amorphous InGaZnO_x (In/Ga/Zn molar ratio 1/1/2), In atom (bonded to 4 O and 1 H; to 4 O without the defect; 2.21 Å from the defect) at interstitial H (charge -1; as H on metal; nearest metals Ga at 1.6 Å, In at 2.2 Å, Zn at 2.6 Å, Zn at 2.7 Å and Ga at 3.6 Å) by r²SCAN (remark: not checked against measurements; a learned potential made the glass; usually not the lowest form at this charge; includes a lasting rearrangement of the glass; without the cell's charged background, about 0.2 eV higher per unit of positive charge; with the core hole its sign may differ) => initial-state In 1s core-level shift (CLS) from the mean In binding energy in the defect-free film 0.32 eV, initial-state ΔBE(In 1s) vs. the same atom without the defect -0.12 eV
amorphous InGaZnO_x (In/Ga/Zn molar ratio 4/1/1), In atom (bonded to 5 O; 2.66 Å from the defect) at interstitial H (charge -1; as a hydroxyl; nearest metals Ga at 2.4 Å, In at 2.7 Å, In at 2.7 Å, In at 2.9 Å and In at 3.1 Å) by r²SCAN (remark: not checked against measurements; a learned potential made the glass; metals trap two of the electrons, and in HSE06 such forms are almost never as stable as charge +1; includes a lasting rearrangement of the glass; without the cell's charged background, about 0.2 eV higher per unit of positive charge; with the core hole its sign may differ) => initial-state In 1s core-level shift (CLS) from the mean In binding energy in the defect-free film 0.19 eV, initial-state ΔBE(In 1s) vs. the same atom without the defect 0.05 eV
amorphous oxide of In and Zn in the atomic ratio 2:1, In atom (bonded to 6 O; 3.91 Å from the defect) at two interstitial H from a split H2 (charge 0; as one H on metal and a hydroxyl; the metals nearest to either H are Zn at 1.8 Å, In at 2.0 Å, Zn at 2.5 Å, In at 2.6 Å and In at 2.6 Å) by r²SCAN (remark: not checked against measurements; a learned potential made the glass; with the core hole its sign may differ) => initial-state In 1s core-level shift (CLS) from the mean In binding energy in the defect-free film -0.28 eV, initial-state ΔBE(In 1s) vs. the same atom without the defect -0.10 eV
amorphous In-Ga-Zn oxide (In:Ga:Zn = 1:2:1), In atom (neighbours O at 2.06, 2.08, 2.10 and 2.10 Å; nearest metal Ga at 3.19 Å; 3.4 Å from the defect) at interstitial H (charge +1; as a hydroxyl; nearest metals Ga at 2.4 Å, Zn at 2.6 Å, Ga at 2.7 Å, Ga at 3.3 Å and In at 3.4 Å) by r²SCAN (remark: not checked against measurements; a learned potential made the glass; without the cell's charged background, about 0.2 eV higher per unit of positive charge; with the core hole its sign may differ) => initial-state In 1s core-level shift (CLS) from the mean In binding energy in the defect-free film 0.96 eV, initial-state ΔBE(In 1s) vs. the same atom without the defect 0.31 eV
amorphous InGaZnO_x (In/Ga/Zn molar ratio 10/1/1), In atom (bonded to 5 O; to 6 O without the defect; 2.35 Å from the defect) at an O vacancy (charge +2; the missing O was bonded to 2 In and 2 Zn; nearest metals Zn at 2.2 Å, In at 2.3 Å, In at 2.5 Å, Zn at 2.5 Å and In at 3.4 Å) by r²SCAN (remark: not checked against measurements; a learned potential made the glass; without the cell's charged background, about 0.2 eV higher per unit of positive charge; with the core hole its sign may differ) => initial-state In 1s core-level shift (CLS) from the mean In binding energy in the defect-free film 0.18 eV, initial-state ΔBE(In 1s) vs. the same atom without the defect 0.42 eV
amorphous oxide of In and Ga in the atomic ratio 2:1, In atom (bonded to 5 O; 3.85 Å from the defect) at an O vacancy (charge +2; the missing O was bonded to 2 In and 1 Ga; nearest metals Ga at 2.0 Å, In at 2.2 Å, In at 2.6 Å, In at 3.0 Å and Ga at 3.4 Å) by r²SCAN (remark: not checked against measurements; a learned potential made the glass; without the cell's charged background, about 0.2 eV higher per unit of positive charge; with the core hole its sign may differ) => initial-state In 1s core-level shift (CLS) from the mean In binding energy in the defect-free film -0.13 eV, initial-state ΔBE(In 1s) vs. the same atom without the defect 0.07 eV
amorphous InGaZnO_x (In/Ga/Zn molar ratio 2/1/3), In atom (neighbours O at 2.08, 2.13, 2.16, 2.18, 2.29 and 2.33 Å; nearest metal In at 3.14 Å), quenched structure 5, no defects by r²SCAN (remark: not checked against measurements; a learned potential made the glass) => initial-state In 1s core-level shift (CLS) from the mean In binding energy in the defect-free film -0.27 eV
reduced-density amorphous InGaZnO4 (ρ = 5.53 g cm⁻³), In atom (with a share of the trapped electrons; neighbours O at 2.12, 2.14, 2.15 and 2.22 Å; nearest metal In at 2.81 Å; 2.49 Å from the defect) at an O vacancy holding one H (charge -1; as H on metal; the missing O was bonded to 3 In and 1 Zn; nearest metals Zn at 2.1 Å, In at 2.3 Å, In at 2.5 Å, In at 2.5 Å and In at 2.8 Å) by r²SCAN (remark: not checked against measurements; a learned potential made the glass; it may ionize in a larger cell; metals trap two of the electrons, and in HSE06 such forms are almost never as stable as charge +1; without the cell's charged background, about 0.2 eV higher per unit of positive charge; with the core hole its sign may differ) => initial-state In 1s core-level shift (CLS) from the mean In binding energy in the defect-free film 0.06 eV, initial-state ΔBE(In 1s) vs. the same atom without the defect 0.43 eV
amorphous InGaZnO_x (In/Ga/Zn molar ratio 5/1/3), In atom (bonded to 5 O and 1 H; to 6 O without the defect; 1.89 Å from the defect) at interstitial H (charge -1; as H on metal; nearest metals Zn at 1.7 Å, In at 1.9 Å, Zn at 2.6 Å, In at 3.2 Å and In at 3.3 Å) by r²SCAN (remark: not checked against measurements; a learned potential made the glass; usually not the lowest form at this charge; includes a lasting rearrangement of the glass; without the cell's charged background, about 0.2 eV higher per unit of positive charge; with the core hole its sign may differ) => initial-state In 1s core-level shift (CLS) from the mean In binding energy in the defect-free film 0.12 eV, initial-state ΔBE(In 1s) vs. the same atom without the defect 0.09 eV
amorphous InGaZnO_x (In/Ga/Zn molar ratio 5/1/6), In atom (bonded to 5 O; 2.61 Å from the defect) at an O vacancy with one H 2.5 Å away (charge -1; as H on metal; the missing O was bonded to 2 In and 2 Zn; the metals nearest to the vacant site are In at 1.6 Å, In at 1.9 Å, In at 2.5 Å, Zn at 2.5 Å and Zn at 2.8 Å) by r²SCAN (remark: not checked against measurements; a learned potential made the glass; it may ionize in a larger cell; metals trap two of the electrons, and in HSE06 such forms are almost never as stable as charge +1; includes a lasting rearrangement of the glass; without the cell's charged background, about 0.2 eV higher per unit of positive charge; with the core hole its sign may differ) => initial-state In 1s core-level shift (CLS) from the mean In binding energy in the defect-free film 0.10 eV, initial-state ΔBE(In 1s) vs. the same atom without the defect 0.28 eV
amorphous oxide of In and Zn in the atomic ratio 5:1, In atom (bonded to 7 O; 3.62 Å from the defect) at interstitial H (charge +1; as a hydroxyl; nearest metals In at 2.7 Å, Zn at 2.7 Å, In at 2.8 Å, In at 2.9 Å and In at 3.2 Å) by r²SCAN (remark: not checked against measurements; a learned potential made the glass; includes a lasting rearrangement of the glass; without the cell's charged background, about 0.2 eV higher per unit of positive charge; with the core hole its sign may differ) => initial-state In 1s core-level shift (CLS) from the mean In binding energy in the defect-free film -0.16 eV, initial-state ΔBE(In 1s) vs. the same atom without the defect 0.02 eV
amorphous In-Ga-Zn oxide (In:Ga:Zn = 3:1:2), In atom (bonded to 6 O; 3.12 Å from the defect) at an O vacancy with one H 3.6 Å away (charge -1; as H on metal; the missing O was bonded to 3 In and 1 Ga; the metals nearest to the vacant site are Zn at 1.5 Å, Ga at 1.6 Å, In at 2.5 Å, Zn at 2.8 Å and Zn at 3.5 Å) by r²SCAN (remark: not checked against measurements; a learned potential made the glass; it may ionize in a larger cell; metals trap two of the electrons, and in HSE06 such forms are almost never as stable as charge +1; without the cell's charged background, about 0.2 eV higher per unit of positive charge; with the core hole its sign may differ) => initial-state In 1s core-level shift (CLS) from the mean In binding energy in the defect-free film -0.03 eV, initial-state ΔBE(In 1s) vs. the same atom without the defect -0.13 eV
a-In2O3, In atom (bonded to 6 O; 3.68 Å from the defect) at an O vacancy with one H 2.1 Å away (charge -1; as H on metal; the missing O was bonded to 3 In; the metals nearest to the vacant site are In at 1.6 Å, In at 1.8 Å, In at 2.1 Å, In at 3.6 Å and In at 3.8 Å) by r²SCAN (remark: not checked against measurements; a learned potential made the glass; it may ionize in a larger cell; metals trap two of the electrons, and in HSE06 such forms are almost never as stable as charge +1; without the cell's charged background, about 0.2 eV higher per unit of positive charge; with the core hole its sign may differ) => initial-state In 1s core-level shift (CLS) from the mean In binding energy in the defect-free film -0.33 eV, initial-state ΔBE(In 1s) vs. the same atom without the defect -0.09 eV
amorphous InGaZnO_x (In/Ga/Zn molar ratio 3/2/1), In atom (bonded to 6 O; 2.76 Å from the defect) at an O vacancy (charge +2; the missing O was bonded to 1 In, 2 Ga and 1 Zn; nearest metals Zn at 2.4 Å, Ga at 2.5 Å, In at 2.8 Å, Ga at 2.9 Å and Ga at 3.5 Å) by r²SCAN (remark: not checked against measurements; a learned potential made the glass; without the cell's charged background, about 0.2 eV higher per unit of positive charge; with the core hole its sign may differ) => initial-state In 1s core-level shift (CLS) from the mean In binding energy in the defect-free film 0.08 eV, initial-state ΔBE(In 1s) vs. the same atom without the defect -0.02 eV
amorphous In-Ga-Zn oxide (In:Ga:Zn = 3:1:1), In atom (bonded to 6 O; 3.77 Å from the defect) at interstitial H (charge -1; as H on metal; nearest metals Zn at 1.7 Å, In at 1.8 Å, Zn at 2.8 Å, Ga at 3.1 Å and In at 3.2 Å) by r²SCAN (remark: not checked against measurements; a learned potential made the glass; usually not the lowest form at this charge; without the cell's charged background, about 0.2 eV higher per unit of positive charge; with the core hole its sign may differ) => initial-state In 1s core-level shift (CLS) from the mean In binding energy in the defect-free film -0.15 eV, initial-state ΔBE(In 1s) vs. the same atom without the defect -0.12 eV
amorphous InGaZnO_x (In/Ga/Zn molar ratio 2/3/1), In atom (bonded to 4 O; to 5 O without the defect; 3.90 Å from the defect) at an O vacancy (charge 0; the missing O was bonded to 1 In, 1 Ga and 2 Zn; nearest metals Ga at 1.3 Å, Zn at 1.8 Å, Zn at 1.9 Å, In at 2.4 Å and In at 3.3 Å) by r²SCAN (remark: not checked against measurements; a learned potential made the glass; with the core hole its sign may differ) => initial-state In 1s core-level shift (CLS) from the mean In binding energy in the defect-free film 0.27 eV, initial-state ΔBE(In 1s) vs. the same atom without the defect -0.10 eV
amorphous oxide of In and Zn in the atomic ratio 1:1, In atom (neighbours O at 2.07, 2.07, 2.07 and 2.13 Å; nearest metal Zn at 3.22 Å; 2.13 Å from the defect) at an O vacancy (charge +2; the missing O was bonded to 2 In and 2 Zn; nearest metals In at 2.1 Å, In at 2.2 Å, Zn at 2.4 Å, Zn at 2.7 Å and Zn at 3.3 Å) by r²SCAN (remark: not checked against measurements; a learned potential made the glass; without the cell's charged background, about 0.2 eV higher per unit of positive charge; with the core hole its sign may differ) => initial-state In 1s core-level shift (CLS) from the mean In binding energy in the defect-free film 0.39 eV, initial-state ΔBE(In 1s) vs. the same atom without the defect 0.63 eV
amorphous InGaZnO_x (In/Ga/Zn molar ratio 2/1/2), In atom (bonded to 5 O; 3.04 Å from the defect) at interstitial H (charge -1; as a hydroxyl; nearest metals Zn at 2.4 Å, In at 2.5 Å, Zn at 2.6 Å, Zn at 3.0 Å and In at 3.0 Å) by r²SCAN (remark: not checked against measurements; a learned potential made the glass; it may ionize in a larger cell; metals trap two of the electrons, and in HSE06 such forms are almost never as stable as charge +1; includes a lasting rearrangement of the glass; without the cell's charged background, about 0.2 eV higher per unit of positive charge; with the core hole its sign may differ) => initial-state In 1s core-level shift (CLS) from the mean In binding energy in the defect-free film -0.17 eV, initial-state ΔBE(In 1s) vs. the same atom without the defect 0.05 eV
amorphous oxide of In and Zn in the atomic ratio 1:3, In atom (bonded to 5 O; 3.69 Å from the defect) (the lower in shift of 2 such) at an O vacancy with one H 3.9 Å away (charge -1; as H on metal; the missing O was bonded to 1 In and 3 Zn; the metals nearest to the vacant site are Zn at 1.5 Å, Zn at 1.7 Å, Zn at 1.8 Å, Zn at 2.6 Å and Zn at 2.9 Å) by r²SCAN (remark: not checked against measurements; a learned potential made the glass; metals trap two of the electrons, and in HSE06 such forms are almost never as stable as charge +1; without the cell's charged background, about 0.2 eV higher per unit of positive charge; with the core hole its sign may differ) => initial-state In 1s core-level shift (CLS) from the mean In binding energy in the defect-free film -0.32 eV, initial-state ΔBE(In 1s) vs. the same atom without the defect 0.11 eV
amorphous oxide of In and Zn in the atomic ratio 1:2, In atom (bonded to 4 O; to 5 O without the defect; 2.84 Å from the defect) at an O vacancy (charge 0; the missing O was bonded to 1 In and 3 Zn; nearest metals Zn at 1.5 Å, Zn at 1.7 Å, Zn at 1.8 Å, In at 2.8 Å and In at 2.9 Å) by r²SCAN (remark: not checked against measurements; a learned potential made the glass; with the core hole its sign may differ) => initial-state In 1s core-level shift (CLS) from the mean In binding energy in the defect-free film 0.30 eV, initial-state ΔBE(In 1s) vs. the same atom without the defect 0.14 eV
amorphous In-Ga oxide (In:Ga = 1:1), In atom (bonded to 5 O and 1 H; to 5 O without the defect; 2.02 Å from the defect) at an O vacancy with one H 2.4 Å away (charge -1; as H on metal; the missing O was bonded to 1 In and 2 Ga; the metals nearest to the vacant site are Ga at 1.3 Å, In at 1.9 Å, Ga at 2.2 Å, Ga at 3.6 Å and In at 3.6 Å) by r²SCAN (remark: not checked against measurements; a learned potential made the glass; metals trap two of the electrons, and in HSE06 such forms are almost never as stable as charge +1; without the cell's charged background, about 0.2 eV higher per unit of positive charge; with the core hole its sign may differ) => initial-state In 1s core-level shift (CLS) from the mean In binding energy in the defect-free film 0.18 eV, initial-state ΔBE(In 1s) vs. the same atom without the defect -0.09 eV
amorphous InGaZnO_x (In/Ga/Zn molar ratio 1/4/1), In atom (bonded to 5 O; 3.70 Å from the defect) at an O vacancy holding one H (charge -1; as H on metal; the missing O was bonded to 1 In and 2 Ga; nearest metals In at 1.7 Å, Ga at 1.9 Å, Ga at 1.9 Å, Ga at 3.2 Å and Ga at 3.6 Å) by r²SCAN (remark: not checked against measurements; a learned potential made the glass; metals trap two of the electrons, and in HSE06 such forms are almost never as stable as charge +1; without the cell's charged background, about 0.2 eV higher per unit of positive charge; with the core hole its sign may differ) => initial-state In 1s core-level shift (CLS) from the mean In binding energy in the defect-free film 0.05 eV, initial-state ΔBE(In 1s) vs. the same atom without the defect -0.17 eV
amorphous oxide of In and Ga in the atomic ratio 1:2, In atom (bonded to 6 O; 2.15 Å from the defect) at an O vacancy (charge +2; the missing O was bonded to 1 In and 2 Ga; nearest metals Ga at 2.1 Å, In at 2.1 Å, Ga at 2.2 Å, Ga at 2.6 Å and Ga at 3.4 Å) by r²SCAN (remark: not checked against measurements; a learned potential made the glass; without the cell's charged background, about 0.2 eV higher per unit of positive charge; with the core hole its sign may differ) => initial-state In 1s core-level shift (CLS) from the mean In binding energy in the defect-free film 0.20 eV, initial-state ΔBE(In 1s) vs. the same atom without the defect 0.14 eV